Computed values

NiAg (space group Pmma), spins ferromagnetic; DFT (PBEsol); calculated energy band gap: 0.0 eV
cubic KYbBr3 (space group Pm-3m), under biaxial strain of +1.5% in the (111) plane; HSE06 hybrid DFT; volume: 36 Å3/atom
C2H4N4 (space group P21/c), at 1.5 GPa; CHGNet 0.3.0+D3(BJ) (machine-learned potential) (remark: without LO-TO splitting); highest phonon wavenumber at q = 0 (without LO–TO splitting): 3103 1/cm
triclinic C14H10Ga2Cl4O4 (space group P-1); HSE06+D3(BJ) (remark: doubtful); me*: 5.28 m_e
Zr6SnPb (space group Pm-3); MACE-MPA-0 (machine-learned potential) (remark: without LO-TO splitting); highest phonon wavenumber at q = 0 (without LO–TO splitting): 209 1/cm
tetragonal La2RhPt3Sn4 (space group P-4m2), under 6 GPa pressure; HSE06 hybrid DFT; calculated energy band gap: 0.0 eV
W8Pt (space group I4/mmm), at 12 GPa; LAK; density of electronic states g(E) within roughly 0.2 eV on either side of the Fermi level: 0.672 states/eV per atom
orthorhombic Ca2ZnO3 (space group Immm); rigid-ion Morse (force field); G_VRH: 65.39 GPa; Young's modulus E in the Hill approximation: 167.7 GPa; polycrystalline Poisson's ratio ν (Hill average): 0.282; longitudinal acoustic velocity (polycrystalline average): 6.999 km/s; transverse sound velocity vt of the polycrystalline aggregate: 3.856 km/s; θD from elastic constants: 556.1 K
TiNi2Ga (space group P4/mmm); DFT-LDA; density of electronic states g(E) within roughly 0.2 eV on either side of the Fermi level: 0.820 states/eV per atom; average vF: 2.631 10⁵ m/s
monoclinic AsOF (space group Cc), under 4 GPa pressure; HSE06+BSE; lowest direct exciton binding energy: 0.727 eV; optical gap (lowest bright exciton): 4.659 eV; refractive index at 589 nm including excitonic effects: 2.033
monoclinic Ag2CuSn9 (space group C2/m); DFT (PBEsol) (remark: without LO-TO splitting); highest phonon wavenumber at q = 0 (without LO–TO splitting): 162 1/cm
SrTa2O6 (space group P-31m), -1.2% biaxial strain in the (10-10) plane; MS0; elastic strain energy: 2.446 meV atom⁻¹; average in-plane stress (tensile positive): -1.987 GPa
rhombohedral Sn2Cd3Se3Te2 (space group R-3m); HSE06 hybrid DFT; density of electronic states g(E) within roughly 0.2 eV on either side of the Fermi level: 0.044 states/eV per atom
tetragonal PtAl4Si (space group P4/mmm); PET-OMat-S (machine-learned potential); bulk modulus B0: 91 GPa
tetragonal XeF2 (space group I4/mmm), +1.5% strain along [001], no Poisson relaxation; DFT-LDA; me*: 1.20 m_e
Li2IrBr2Cl4 (space group P-1), +1% biaxial strain in the (001) plane; r2SCAN+D3(BJ); largest Br–ligand distance in the first coordination shell: 2.749 Å; strain perpendicular to the (001) plane: -0.567 %
MoCu4 (space group I4/m); MACE-MPA-0 (machine-learned potential); volume: 13 Å3/atom
cubic Ca8Rh (space group Fm-3m); DFT (PBEsol); minimum optical phonon frequency ω_min at the Γ point (imaginary modes negative): 62.59 1/cm
PbVS3 (space group Cmc21), spins ferromagnetic; DFT-LDA; max. atomic spin moment ms: 0.793 Bohr magnetons
tetragonal Rb2NaSbO4 (space group I-4); r2SCAN meta-GGA; formation energy: -1.7 eV atom⁻¹
monoclinic CH2Br2 (space group C2/c); rVV10 (remark: doubtful); harmonic mean of the directional hole effective masses: 1.846 m_e
rhombohedral Y3AlTe6 (space group R-3); BLYP; calculated min. direct gap: 1.079 eV
CsScMnBr6 (space group P312); HSE06 hybrid DFT; calculated energy band gap: 4.1 eV
As4Te3 (space group R-3m); SevenNet-l3i5 (machine-learned potential); G_VRH: 10.33 GPa; Young's modulus E in the Hill approximation: 27.00 GPa; C11: 61.22 GPa; C12: 29.01 GPa; C13: 18.56 GPa; C33: 16.53 GPa